Computed values

[MS0] BaSiGe in P2_13 (remark: doubtful: it includes the strain energy of another functional's geometry): excess enthalpy over a mechanical mixture of P4332 BaSi2 and P4332 BaGe2 = 32.95 meV per atom